Relaxed structures from a DFT study of atomic H adsorbed on Ru/Si-terminated CsCl-type RuSi(110) precovered with 14.4 H per nm²

They can include metastable forms and reference structures, such as a clean host or a free molecule. Learned potentials proposed many of the starting structures, and made any amorphous part.

A slab (H15Ru32Si32), relaxed in rev-vdW-DF2 with the first 32 atoms held:
79
Lattice="10.1525 0 0 -3.3842 9.5719 0 0 0 20" pbc="T T F"
Ru 0.846 1.196 6
Si 3.384 1.196 6
Ru 5.922 1.196 6
Si 8.46 1.196 6
Si 0 3.59 6
Ru 2.538 3.59 6
Si 5.076 3.59 6
Ru 7.614 3.59 6
Ru -0.846 5.982 6
Si 1.692 5.982 6
Ru 4.23 5.982 6
Si 6.768 5.982 6
Si -1.692 8.375 6
Ru 0.846 8.375 6
Si 3.384 8.375 6
Ru 5.922 8.375 6
Si 0 0 8.072
Ru 2.538 0 8.072
Si 5.076 0 8.072
Ru 7.614 0 8.072
Ru -0.846 2.393 8.072
Si 1.692 2.393 8.072
Ru 4.23 2.393 8.072
Si 6.768 2.393 8.072
Si -1.692 4.786 8.072
Ru 0.846 4.786 8.072
Si 3.384 4.786 8.072
Ru 5.922 4.786 8.072
Ru -2.538 7.179 8.072
Si 0 7.179 8.072
Ru 2.538 7.179 8.072
Si 5.076 7.179 8.072
Ru 5.942 1.183 10.133
Ru 2.519 3.603 10.133
Ru 0.849 1.201 10.162
Si 3.374 1.182 10.17
Si 8.459 1.199 10.177
Si 0.002 3.587 10.177
Si 5.087 3.604 10.17
Ru 7.611 3.585 10.162
Ru -0.848 5.984 10.159
Si 1.695 5.982 10.177
Ru 4.227 5.978 10.162
Si 6.769 5.983 10.178
Si -1.693 8.375 10.178
Ru 0.849 8.38 10.162
Si 3.381 8.376 10.177
Ru 5.924 8.374 10.159
Si 0.013 0.005 12.169
Si 5.089 0.046 12.193
Si 1.73 2.42 12.192
Ru 4.229 2.393 12.163
Si 6.729 2.366 12.193
Si 3.372 4.741 12.191
Si 8.447 4.781 12.169
Si 0.001 7.193 12.169
Si 5.076 7.165 12.168
Ru -0.846 2.393 12.252
Ru 0.834 4.795 12.258
Ru 5.934 4.803 12.26
Ru -2.538 7.178 12.255
Ru 2.538 7.179 12.252
Ru -0.859 9.555 12.26
Ru 4.244 9.562 12.258
H 1.761 0.523 13.601
H 6.86 0.534 13.6
H -0.072 1.862 13.593
H 8.536 2.925 13.595
H 1.604 4.25 13.599
H 6.698 4.264 13.601
H 0.076 5.331 13.603
H 5.17 5.344 13.601
H -1.774 6.638 13.597
H 3.297 6.627 13.593
H 1.781 7.729 13.595
H 6.849 7.72 13.596
H -0.095 9.014 13.601
H 5.003 9.026 13.603
H 4.224 2.397 13.801

A slab (H15Ru32Si32), relaxed in rev-vdW-DF2 with the first 32 atoms held:
79
Lattice="10.1525 0 0 -3.3842 9.5719 0 0 0 20" pbc="T T F"
Ru 0.846 1.196 6
Si 3.384 1.196 6
Ru 5.922 1.196 6
Si 8.46 1.196 6
Si 0 3.59 6
Ru 2.538 3.59 6
Si 5.076 3.59 6
Ru 7.614 3.59 6
Ru -0.846 5.982 6
Si 1.692 5.982 6
Ru 4.23 5.982 6
Si 6.768 5.982 6
Si -1.692 8.375 6
Ru 0.846 8.375 6
Si 3.384 8.375 6
Ru 5.922 8.375 6
Si 0 0 8.072
Ru 2.538 0 8.072
Si 5.076 0 8.072
Ru 7.614 0 8.072
Ru -0.846 2.393 8.072
Si 1.692 2.393 8.072
Ru 4.23 2.393 8.072
Si 6.768 2.393 8.072
Si -1.692 4.786 8.072
Ru 0.846 4.786 8.072
Si 3.384 4.786 8.072
Ru 5.922 4.786 8.072
Ru -2.538 7.179 8.072
Si 0 7.179 8.072
Ru 2.538 7.179 8.072
Si 5.076 7.179 8.072
Ru 0.826 1.21 10.133
Ru 0.865 8.362 10.134
Si 3.396 1.213 10.17
Ru 5.92 1.192 10.163
Si 8.462 1.192 10.177
Si 0.002 3.587 10.177
Ru 2.535 3.585 10.163
Si 5.078 3.592 10.178
Ru 7.613 3.59 10.159
Ru -0.844 5.987 10.163
Si 1.688 5.982 10.177
Ru 4.231 5.981 10.159
Si 6.769 5.982 10.178
Si -1.702 8.362 10.17
Si 3.381 8.376 10.177
Ru 5.926 8.38 10.162
Si 0.038 0.027 12.192
Ru 2.538 0.004 12.164
Si 1.68 2.349 12.193
Si 6.757 2.388 12.17
Si -1.692 4.8 12.17
Si 3.383 4.772 12.17
Si 0.011 7.225 12.191
Si 5.089 7.183 12.168
Si 1.653 9.545 12.192
Ru 4.245 2.414 12.259
Ru 9.29 2.398 12.257
Ru 0.843 4.782 12.251
Ru 5.925 4.788 12.253
Ru 2.548 7.166 12.257
Ru 7.603 7.164 12.259
Ru 4.229 9.568 12.251
H 6.844 0.532 13.594
H -0.093 1.85 13.597
H 5.01 1.877 13.601
H 8.537 2.934 13.606
H 3.481 2.956 13.6
H 1.601 4.229 13.593
H 6.688 4.247 13.596
H 0.083 5.333 13.592
H 5.158 5.329 13.594
H -1.788 6.625 13.603
H 3.304 6.631 13.605
H 1.776 7.715 13.597
H 6.836 7.703 13.6
H 5.003 9.04 13.594
H -0.83 9.563 13.801

A slab (H15Ru32Si32), relaxed in rev-vdW-DF2 with the first 32 atoms held:
79
Lattice="10.1525 0 0 -3.3842 9.5719 0 0 0 20" pbc="T T F"
Ru 0.846 1.196 6
Si 3.384 1.196 6
Ru 5.922 1.196 6
Si 8.46 1.196 6
Si 0 3.59 6
Ru 2.538 3.59 6
Si 5.076 3.59 6
Ru 7.614 3.59 6
Ru -0.846 5.982 6
Si 1.692 5.982 6
Ru 4.23 5.982 6
Si 6.768 5.982 6
Si -1.692 8.375 6
Ru 0.846 8.375 6
Si 3.384 8.375 6
Ru 5.922 8.375 6
Si 0 0 8.072
Ru 2.538 0 8.072
Si 5.076 0 8.072
Ru 7.614 0 8.072
Ru -0.846 2.393 8.072
Si 1.692 2.393 8.072
Ru 4.23 2.393 8.072
Si 6.768 2.393 8.072
Si -1.692 4.786 8.072
Ru 0.846 4.786 8.072
Si 3.384 4.786 8.072
Ru 5.922 4.786 8.072
Ru -2.538 7.179 8.072
Si 0 7.179 8.072
Ru 2.538 7.179 8.072
Si 5.076 7.179 8.072
Ru 2.558 3.575 10.134
Ru -0.866 5.996 10.134
Ru 0.849 1.201 10.163
Si 3.382 1.197 10.177
Ru 5.924 1.195 10.159
Si 8.46 1.196 10.178
Si -0.01 3.575 10.169
Si 5.075 3.592 10.177
Ru 7.618 3.594 10.163
Si 1.702 5.997 10.17
Ru 4.227 5.978 10.163
Si 6.77 5.98 10.177
Si -1.689 8.375 10.177
Ru 0.843 8.371 10.163
Si 3.385 8.376 10.178
Ru 5.92 8.377 10.159
Si 0 0.013 12.169
Si 1.703 2.438 12.191
Si 6.781 2.398 12.169
Si -1.653 4.812 12.192
Ru 0.846 4.786 12.164
Si 3.345 4.76 12.192
Si -0.012 7.133 12.192
Si 5.064 7.174 12.169
Si 1.691 9.559 12.17
Ru 2.538 0 12.251
Ru 7.614 0 12.254
Ru 4.244 2.384 12.257
Ru 9.294 2.375 12.26
Ru 5.923 4.786 12.251
Ru 2.551 7.197 12.26
Ru 7.601 7.189 12.257
H 6.849 0.54 13.595
H 1.78 0.553 13.593
H -0.096 1.833 13.601
H 5.001 1.849 13.605
H 3.473 2.93 13.598
H 8.528 2.912 13.602
H 6.696 4.255 13.593
H 5.149 5.319 13.593
H -1.778 6.643 13.597
H 3.316 6.658 13.601
H 1.789 7.74 13.602
H 6.845 7.723 13.605
H -0.087 9.02 13.593
H 4.995 9.03 13.595
H 0.846 4.786 13.801

A slab (H15Ru32Si32), relaxed in rev-vdW-DF2 with the first 32 atoms held:
79
Lattice="10.1525 0 0 -3.3842 9.5719 0 0 0 20" pbc="T T F"
Ru 0.846 1.196 6
Si 3.384 1.196 6
Ru 5.922 1.196 6
Si 8.46 1.196 6
Si 0 3.59 6
Ru 2.538 3.59 6
Si 5.076 3.59 6
Ru 7.614 3.59 6
Ru -0.846 5.982 6
Si 1.692 5.982 6
Ru 4.23 5.982 6
Si 6.768 5.982 6
Si -1.692 8.375 6
Ru 0.846 8.375 6
Si 3.384 8.375 6
Ru 5.922 8.375 6
Si 0 0 8.072
Ru 2.538 0 8.072
Si 5.076 0 8.072
Ru 7.614 0 8.072
Ru -0.846 2.393 8.072
Si 1.692 2.393 8.072
Ru 4.23 2.393 8.072
Si 6.768 2.393 8.072
Si -1.692 4.786 8.072
Ru 0.846 4.786 8.072
Si 3.384 4.786 8.072
Ru 5.922 4.786 8.072
Ru -2.538 7.179 8.072
Si 0 7.179 8.072
Ru 2.538 7.179 8.072
Si 5.076 7.179 8.072
Ru 5.942 1.183 10.133
Ru 2.518 3.603 10.134
Ru 0.849 1.201 10.162
Si 3.374 1.182 10.169
Si 8.459 1.199 10.177
Si 0.002 3.587 10.177
Si 5.087 3.604 10.17
Ru 7.611 3.585 10.162
Ru -0.848 5.984 10.159
Si 1.695 5.982 10.177
Ru 4.227 5.978 10.163
Si 6.769 5.983 10.178
Si -1.693 8.375 10.177
Ru 0.849 8.38 10.162
Si 3.381 8.376 10.177
Ru 5.924 8.374 10.159
Si 0.013 0.005 12.169
Si 5.088 0.045 12.192
Si 1.731 2.419 12.192
Ru 4.23 2.392 12.163
Si 6.729 2.366 12.192
Si 3.372 4.74 12.192
Si 8.448 4.781 12.169
Si 0 7.192 12.169
Si 5.076 7.166 12.169
Ru -0.846 2.393 12.251
Ru 0.832 4.796 12.257
Ru 5.935 4.803 12.259
Ru -2.539 7.179 12.253
Ru 2.538 7.179 12.251
Ru -0.859 9.554 12.259
Ru 4.244 9.563 12.257
H 1.76 0.519 13.601
H 6.855 0.538 13.597
H -0.072 1.862 13.593
H 8.533 2.924 13.593
H 1.606 4.249 13.597
H 6.7 4.265 13.601
H 0.078 5.331 13.605
H 5.172 5.346 13.601
H -1.774 6.637 13.595
H 3.297 6.628 13.593
H 1.78 7.732 13.593
H 6.848 7.719 13.595
H -0.096 9.011 13.601
H 5 9.03 13.605
H 4.229 2.393 13.8
